Calculated properties

## Ca5V3O13 (space group No. 174)
DD-r2SCANH results
theoretical energy band gap: 5.44 eV

## Nb6I13F (space group No. 20)
HSE results
theoretical energy band gap: 0.95 eV

## Sr3Bi2Cu2O8 (space group No. 37)
GGA-PBEsol results
theoretical energy band gap: 0.00 eV

## Al3VO6 (space group No. 146)
SCAN results
theoretical energy band gap: 1.22 eV

## SrZnAsF (space group P4/nmm)
HSE results
theoretical energy band gap: 1.49 eV

## RaHfS3 (space group P63/mmc)
HSE results
theoretical energy band gap: 0.98 eV

## Li3Mg2Al7Sb4Te8 (space group P1)
r2SCAN+rVV10 results
theoretical energy band gap: 1.70 eV

## HfWMoC2N2H2 (space group No. 156)
HSE results
theoretical energy band gap: 0.00 eV

## AgGaGe2O6 (space group No. 15)
HSE results
theoretical energy band gap: 3.17 eV

## NaDyTi2O6 (space group No. 31)
HSE results
remark: 4f levels left out
theoretical energy band gap: 4.06 eV

## K2HfTe3 (space group No. 12)
HSE results
theoretical energy band gap: 1.99 eV

## KNa11BiNb3O16 (space group C2)
HSE results
theoretical energy band gap: 3.88 eV

## BeHgSi2As4 (space group No. 82)
HSE06 with spin-orbit coupling results
theoretical energy band gap: 1.55 eV

## Sr3SnSeS3 (space group No. 221)
HSE results
theoretical energy band gap: 1.04 eV

## Hf2SnO5 (space group No. 14)
r²SCAN results
theoretical energy band gap: 2.69 eV

## CdIn2SiN4 (space group Pmn21)
DD-RSH-CAM with spin-orbit coupling results
theoretical energy band gap: 2.06 eV